Within DFT (r2SCAN), Cs2Rh2NiS4 [Cmme] (remark: doubtful) is found to have an electron effective mass of 3.60 m_e.
GeTiO₃ [P4mm, no. 99] (external pressure of 8 GPa) was studied in SCAN (remark: doubtful), where its electron effective mass equals 1.06 m_e.